rhombohedral GST124 (0001) deposited on hexagonal sodium arsenide (0001) by r2SCAN+rVV10 => ideal work of separation (W_sep) 0.467 J m-2, minimum distance across the interface d_min 3.17 angstrom, interface dipole barrier 1.78 eV
hexagonal tungsten diselenide (0001) deposited on orthorhombic TlAgTe (001) by r2SCAN+rVV10 => ideal work of separation (W_sep) 0.294 J m-2, minimum distance across the interface d_min 3.26 angstrom, interface dipole barrier 0.114 eV
cubic barium oxide (100) deposited on tetragonal barium molybdate (112), lattice match 2 by r2SCAN+rVV10 => ideal work of separation (W_sep) 0.631 J m-2, minimum distance across the interface d_min 2.51 angstrom, interface dipole barrier -1.13 eV
hexagonal cadmium sulfide (11-20) deposited on orthorhombic dicalcium stannide (100) by r2SCAN+rVV10 => ideal work of separation (W_sep) 1.36 J m-2, minimum distance across the interface d_min 2.66 angstrom, interface dipole barrier 1.70 eV
cubic zinc sulfide (100) deposited on orthorhombic potassium niobate (010) by r2SCAN+rVV10 => ideal work of separation (W_sep) 1.21 J m-2, minimum distance across the interface d_min 1.95 angstrom, interface dipole barrier 1.89 eV
cubic magnesium germanide (110) deposited on orthorhombic antimony trisulfide (100), lattice match 2 by r2SCAN+rVV10 => ideal work of separation (W_sep) 0.794 J m-2, minimum distance across the interface d_min 2.33 angstrom, interface dipole barrier -0.753 eV
K(110) on NbC(001) (rock salt structure) by r2SCAN+rVV10 => separation work 0.670 J m-2, work of adhesion Wad (at most 2γ_metal) 0.265 J m-2, θc 0 deg, interlayer distance at the interface 2.91 angstrom
cubic potassium sulfide (110) deposited on cubic silicon (100), lattice match 4 by r2SCAN+rVV10 => ideal work of separation (W_sep) 1.10 J m-2, minimum distance across the interface d_min 2.18 angstrom, interface dipole barrier -2.57 eV
rhombohedral zinc metatitanate (0001) deposited on rhombohedral Sb2Te2Se (0001) by r2SCAN+rVV10 => ideal work of separation (W_sep) 0.507 J m-2, minimum distance across the interface d_min 2.83 angstrom, interface dipole barrier 0.730 eV
cubic dititanium carbide (100) deposited on cubic gold (100), lattice match 4 by r2SCAN+rVV10 => ideal work of separation (W_sep) 3.73 J m-2, minimum distance across the interface d_min 2.23 angstrom, contact potential Vc -0.950 eV
Fm-3m Pd(111) on Fm-3m Pt(111) by r2SCAN+rVV10 => ideal work of separation (W_sep) 4.13 J m-2, minimum distance across the interface d_min 2.74 angstrom, contact potential Vc -0.562 eV
cubic Cu15Si4 (100) deposited on cubic yttrium nitride (100) by r2SCAN+rVV10 (remark: this method failed a lab check: work of separation) => ideal work of separation (W_sep) 2.14 J m-2
cubic barium stannate (100) deposited on tetragonal Cu2CdSiTe4 (001) by r2SCAN+rVV10 => ideal work of separation (W_sep) 0.967 J m-2, minimum distance across the interface d_min 1.87 angstrom, interface dipole barrier 0.711 eV
F-43m BN(110) on Pna21 CdP2(110), fit 3 by r2SCAN+rVV10 => ideal work of separation (W_sep) 0.467 J m-2, minimum distance across the interface d_min 2.27 angstrom, interface dipole barrier 0.273 eV
cubic thorium monoselenide (100) deposited on cubic titanium carbide (100) by r2SCAN+rVV10 => ideal work of separation (W_sep) 1.81 J m-2, minimum distance across the interface d_min 2.50 angstrom, contact potential Vc -2.01 eV
tetragonal tin (110) deposited on monoclinic CuAl (11-2) by r2SCAN+rVV10 => ideal work of separation (W_sep) 2.09 J m-2, minimum distance across the interface d_min 2.60 angstrom, contact potential Vc 0.320 eV
titanium disilicide (111) (Fddd) deposited on hexagonal tungsten carbide (10-11) by r2SCAN+rVV10 => ideal work of separation (W_sep) 3.72 J m-2, minimum distance across the interface d_min 1.92 angstrom, contact potential Vc 0.328 eV
Fm-3m Al(100) on Pnnm OsAs2(101) by r2SCAN+rVV10 (remark: this method failed a lab check: work of separation) => ideal work of separation (W_sep) 2.46 J m-2
Cr(110) on BeAl2O4(100) (olivine structure) by r2SCAN+rVV10 (remark: this method failed a lab check: a work of adhesion's change between two substrates) => separation work 1.85 J m-2, work of adhesion Wad (at most 2γ_metal) 1.85 J m-2, θc 114 deg
P4/mmm CoPt(101) on Im-3m W(110) by r2SCAN+rVV10 => ideal work of separation (W_sep) 5.09 J m-2, minimum distance across the interface d_min 2.45 angstrom, contact potential Vc 0.210 eV
Fm-3m Cu(111) on P63/mmc Cr2AlC(0001) by r2SCAN+rVV10 => ideal work of separation (W_sep) 4.19 J m-2, minimum distance across the interface d_min 2.36 angstrom, contact potential Vc 0.265 eV
cubic indium arsenide (110) deposited on cubic gallium antimonide (110) by r2SCAN+rVV10 => ideal work of separation (W_sep) 1.39 J m-2, minimum distance across the interface d_min 2.46 angstrom, interface dipole barrier 0.0166 eV
cubic dirhodium phosphide (100) deposited on cubic indium arsenide (100) by r2SCAN+rVV10 (remark: this method failed a lab check: work of separation) => ideal work of separation (W_sep) 3.22 J m-2
cubic ScNi2 (100) deposited on trigonal lanthanum oxide (0001) by r2SCAN+rVV10 (remark: this method failed a lab check: work of separation) => ideal work of separation (W_sep) 1.60 J m-2
tetragonal tungsten monoboride (001) deposited on cubic titanium nitride (100) by r2SCAN+rVV10 => ideal work of separation (W_sep) 3.37 J m-2, minimum distance across the interface d_min 2.15 angstrom, contact potential Vc 1.90 eV
cubic lithium (111) deposited on hexagonal tantalum digermanide (0001) by r2SCAN+rVV10 => ideal work of separation (W_sep) 2.19 J m-2, minimum distance across the interface d_min 2.47 angstrom, contact potential Vc -1.60 eV
tetragonal Ga2AsP (112) [zincblende (110)] deposited on cubic lead selenide (110) by r2SCAN+rVV10 => ideal work of separation (W_sep) 0.398 J m-2, minimum distance across the interface d_min 2.50 angstrom, interface dipole barrier 0.581 eV
orthorhombic ScAlN2 (010) [wurtzite (10-10)] deposited on cubic cadmium fluoride (111) by r2SCAN+rVV10 => ideal work of separation (W_sep) 1.66 J m-2, minimum distance across the interface d_min 2.15 angstrom, interface dipole barrier -1.60 eV
cubic lithium (110) deposited on cubic VTc (110) by r2SCAN+rVV10 => ideal work of separation (W_sep) 2.26 J m-2, minimum distance across the interface d_min 2.77 angstrom, contact potential Vc -1.58 eV
cubic LuMg (111) deposited on cubic gold (111) by r2SCAN+rVV10 => ideal work of separation (W_sep) 3.89 J m-2, minimum distance across the interface d_min 2.60 angstrom, contact potential Vc -2.26 eV
cubic cadmium selenide (110) deposited on cubic lutetium oxide (110) by r2SCAN+rVV10 => ideal work of separation (W_sep) 0.715 J m-2, minimum distance across the interface d_min 2.21 angstrom, interface dipole barrier 1.80 eV
cubic zinc aluminate (100) deposited on cubic SiGe (110), lattice match 2 by r2SCAN+rVV10 => ideal work of separation (W_sep) 2.21 J m-2, minimum distance across the interface d_min 1.74 angstrom, interface dipole barrier -0.102 eV